P21/c-phase ZrO2 with 6.25% of cation sites Y, 6.25% of cation sites Ga and 3.12% of O sites vacant to compensate charge, zero stress, one Zr28Y2Ga2O62 special quasirandom structure (SQS) by r2SCAN+rVV10 -> effective coordination number (ECN) of O 3.3, average length of bonds to O 2.129 Å
titanium-doped Hf0.5Zr0.5O2, monoclinic P21/c polymorph, 6.25% cation-site doping, epitaxial constraint: polar phase (001), biaxial strain -2%, orientation of lowest energy for this phase, 1 SQS, Hf15Zr15Ti2O64 by r2SCAN+rVV10 -> effective coordination number (ECN) of O 3.4, average length of bonds to O 2.106 Å
Hf0.5Zr0.5O2:Lu (Pca2₁, 6.25% cation-site substitution, 1.56% of O sites vacant for charge balance), (111) thin film under +2% biaxial strain, one quasirandom Hf15Zr15Lu2O63 supercell by r2SCAN+rVV10 -> effective coordination number (ECN) of O 3.4, average length of bonds to O 2.149 Å
lanthanum and molybdenum co-doped HfO2, monoclinic P21/c polymorph, 12.5% and 6.25% of cation sites respectively, zero stress, one Hf26La4Mo2O64 special quasirandom structure (SQS) by r2SCAN+rVV10 (remark: the monoclinic phase is strongly distorted) -> effective coordination number (ECN) of O 2.9, average length of bonds to O 2.096 Å
Hf0.5Zr0.5O2 in the tetragonal P42/nmc structure with Er replacing 6.25% of the cations, charge-balanced by vacancies on 1.56% of the O sites, epitaxial constraint: polar phase (001), biaxial strain +2%, orientation of lowest energy for this phase, 1 SQS, Hf15Zr15Er2O63 by r2SCAN+rVV10 (remark: the tetragonal cell is distorted, and is tetragonal only on average) -> effective coordination number (ECN) of O 3.3, average length of bonds to O 2.130 Å
antipolar orthorhombic (Pbca) Hf0.5Zr0.5O2 with Ge on 6.25% of the cation sites, clamped to the polar phase's (001) plane at +1% biaxial strain, in its own lowest orientation, one quasi-random Hf15Zr15Ge2O64 cell by r2SCAN+rVV10 -> effective coordination number (ECN) of O 3.3, average length of bonds to O 2.127 Å
co-substituted orthorhombic HfO2 (space group Pbcn, No. 60) with cation-site occupancies of 3.12% La and 3.12% Al and 1.56% of the O sublattice unoccupied to balance the charge, zero stress, one Hf30LaAlO63 special quasirandom structure (SQS) by r2SCAN+rVV10 -> effective coordination number (ECN) of O 2.9, average length of bonds to O 2.076 Å
(La, Gd)-codoped ZrO2 in the antipolar Pbca structure (3.12% and 3.12% cation substitution, respectively, with compensating vacancies at 1.56% of O sites), zero stress, one Zr30LaGdO63 special quasirandom structure (SQS) by r2SCAN+rVV10 -> effective coordination number (ECN) of O 3.4, average length of bonds to O 2.151 Å
monoclinic P21/c Hf0.5Zr0.5O2 with 12.5% of the cation sites substituted by P and 3.12% left vacant for charge compensation, zero stress, one Zr14Hf13P4O64 special quasirandom structure (SQS) by r2SCAN+rVV10 -> effective coordination number (ECN) of O 2.6, average length of bonds to O 1.979 Å
Ge-doped t-Hf0.5Zr0.5O2 (P42/nmc) with 3.12% cation substitution and 1.56% of O sites vacant, the vacancies left uncompensated, zero stress, one Zr16Hf15GeO63 special quasirandom structure (SQS) by r2SCAN+rVV10 (remark: the tetragonal cell is distorted, and is tetragonal only on average) -> effective coordination number (ECN) of O 3.3, average length of bonds to O 2.135 Å
Hf0.5Zr0.5O2 in the tetragonal P42/nmc structure with Ba replacing 3.12% of the cations, charge-balanced by vacancies on 1.56% of the O sites, epitaxial constraint: polar phase (111), biaxial strain -3%, orientation of lowest energy for this phase, 1 SQS, Zr16Hf15BaO63 by r2SCAN+rVV10 (remark: the tetragonal cell is distorted, and is tetragonal only on average) -> effective coordination number (ECN) of O 3.2, average length of bonds to O 2.128 Å
Ce-doped t-Hf0.5Zr0.5O2 (P42/nmc, 6.25% Ce on cation sites), epitaxial constraint: polar phase (111), biaxial strain +3%, orientation of lowest energy for this phase, 1 SQS, Hf15Zr15Ce2O64 by r2SCAN+rVV10 (remark: the tetragonal cell is distorted, and is tetragonal only on average) -> effective coordination number (ECN) of O 3.2, average length of bonds to O 2.147 Å
Hf0.5Zr0.5O2 in the tetragonal P42/nmc structure with Yb replacing 18.8% of the cations, charge-balanced by vacancies on 4.69% of the O sites, zero stress, one Hf13Zr13Yb6O61 special quasirandom structure (SQS) by r2SCAN+rVV10 (remark: nearer to cubic than to tetragonal) -> effective coordination number (ECN) of O 3.6, average length of bonds to O 2.170 Å
Ga,Nb co-doped antipolar orthorhombic Pbca ZrO2 with 3.12% Ga and 3.12% Nb on the cation sites, zero stress, one Zr30GaNbO64 special quasirandom structure (SQS) by r2SCAN+rVV10 -> effective coordination number (ECN) of O 3.4, average length of bonds to O 2.138 Å
Hf0.5Zr0.5O2:Y (Pca2₁, 12.5% cation-site substitution, 3.12% of O sites vacant for charge balance), (111) thin film under -2% biaxial strain, one quasirandom Hf14Zr14Y4O62 supercell by r2SCAN+rVV10 -> effective coordination number (ECN) of O 3.4, average length of bonds to O 2.135 Å
Y,Ta co-doped antipolar orthorhombic Pbca ZrO2 with 6.25% Y and 6.25% Ta on the cation sites, zero stress, one Zr28Y2Ta2O64 special quasirandom structure (SQS) by r2SCAN+rVV10 -> effective coordination number (ECN) of O 3.4, average length of bonds to O 2.144 Å
tetragonal (P42/nmc) HfO2 with Al on 6.25% of the cation sites and Nb on 6.25% of the cation sites, stress-free, one quasi-random Hf28Al2Nb2O64 cell by r2SCAN+rVV10 (remark: the tetragonal cell is distorted, and is tetragonal only on average) -> effective coordination number (ECN) of O 3.0, average length of bonds to O 2.085 Å
tetragonal (P42/nmc) Hf0.5Zr0.5O2 with Zn on 3.12% of the cation sites and compensating vacancies on 1.56% of the O sites, clamped to the polar phase's (111) plane at -2% biaxial strain, in its own lowest orientation, one quasi-random Zr16Hf15ZnO63 cell by r2SCAN+rVV10 (remark: the tetragonal cell is distorted, and is tetragonal only on average) -> effective coordination number (ECN) of O 3.3, average length of bonds to O 2.129 Å
yttrium and niobium co-doped ZrO2, monoclinic P21/c polymorph, 6.25% and 6.25% of cation sites respectively, epitaxial constraint: polar phase (001), biaxial strain -2%, orientation of lowest energy for this phase, 1 SQS, Zr28Y2Nb2O64 by r2SCAN+rVV10 -> effective coordination number (ECN) of O 3.3, average length of bonds to O 2.120 Å
polar orthorhombic (Pca21) Hf0.5Zr0.5O2 with Gd on 6.25% of the cation sites and compensating vacancies on 1.56% of the O sites, (001) film at -1% biaxial strain, one quasi-random Hf15Zr15Gd2O63 cell by r2SCAN+rVV10 -> effective coordination number (ECN) of O 3.4, average length of bonds to O 2.133 Å
tetragonal (P42/nmc) Hf0.5Zr0.5O2 with Ga on 6.25% of the cation sites and compensating vacancies on 1.56% of the O sites, clamped to the polar phase's (111) plane at 0% biaxial strain, in its own lowest orientation, one quasi-random Hf15Zr15Ga2O63 cell by r2SCAN+rVV10 (remark: the tetragonal cell is distorted, and is tetragonal only on average) -> effective coordination number (ECN) of O 3.1, average length of bonds to O 2.118 Å
monoclinic (P21/c) Hf0.5Zr0.5O2 with Sn on 18.8% of the cation sites, stress-free, one quasi-random Hf13Zr13Sn6O64 cell by r2SCAN+rVV10 -> effective coordination number (ECN) of O 3.3, average length of bonds to O 2.125 Å
orthorhombic Pca2_1 HfO2 with Al and Ce on 12.5% and 6.25% of the cation sites and compensating V_O on 3.12% of the O sites, zero stress, one Hf26Al4Ce2O62 special quasirandom structure (SQS) by r2SCAN+rVV10 -> effective coordination number (ECN) of O 3.2, average length of bonds to O 2.092 Å
zb-AlN supercell whose cation sublattice is 8.33% calcium and whose anion sublattice is 8.33% oxygen, zero stress, one Al44Ca4N44O4 special quasirandom structure (SQS) by r2SCAN+rVV10 -> effective coordination number (ECN) of O 3.0, average length of bonds to O 1.883 Å
monoclinic (P21/c) Hf0.5Zr0.5O2 with Dy on 6.25% of the cation sites and compensating vacancies on 1.56% of the O sites, stress-free, one quasi-random Hf15Zr15Dy2O63 cell by r2SCAN+rVV10 -> effective coordination number (ECN) of O 3.4, average length of bonds to O 2.137 Å
rock salt AlN with Be on 4.17% of the cation sites and O on 4.17% of the anion sites, stress-free, one quasi-random Al46Be2N46O2 cell by r2SCAN+rVV10 -> effective coordination number (ECN) of O 5.2, average length of bonds to O 2.031 Å
polar orthorhombic (Pca21) Hf0.5Zr0.5O2 with Sc on 18.8% of the cation sites and compensating vacancies on 4.69% of the O sites, stress-free, one quasi-random Hf13Zr13Sc6O61 cell by r2SCAN+rVV10 (remark: the polar phase is strongly distorted; a more distorted form of the stress-free polar phase is lower) -> effective coordination number (ECN) of O 3.5, average length of bonds to O 2.135 Å
orthorhombic antipolar Hf0.5Zr0.5O2 (space group No. 61, Pbca) containing carbon on 12.5% of its cation sites, zero stress, one Hf14Zr14C4O64 special quasirandom structure (SQS) by r2SCAN+rVV10 -> effective coordination number (ECN) of O 2.8, average length of bonds to O 1.959 Å
monoclinic (P21/c) HfO2 with Al on 6.25% of the cation sites, Ce on 3.12% of the cation sites and compensating vacancies on 1.56% of the O sites, stress-free, one quasi-random Hf29Al2CeO63 cell by r2SCAN+rVV10 -> effective coordination number (ECN) of O 3.3, average length of bonds to O 2.111 Å
yttrium and niobium co-doped HfO2, monoclinic P21/c polymorph, 3.12% and 3.12% of cation sites respectively, zero stress, one Hf30YNbO64 special quasirandom structure (SQS) by r2SCAN+rVV10 -> effective coordination number (ECN) of O 3.4, average length of bonds to O 2.126 Å
scandium and niobium co-doped HfO2, monoclinic P21/c polymorph, 12.5% and 12.5% of cation sites respectively, zero stress, one Hf24Sc4Nb4O64 special quasirandom structure (SQS) by r2SCAN+rVV10 -> effective coordination number (ECN) of O 3.4, average length of bonds to O 2.113 Å
orthorhombic Pca2_1 HfO2 with Gd and Sc on 3.12% and 3.12% of the cation sites and compensating V_O on 1.56% of the O sites, zero stress, one Hf30GdScO63 special quasirandom structure (SQS) by r2SCAN+rVV10 -> effective coordination number (ECN) of O 3.4, average length of bonds to O 2.130 Å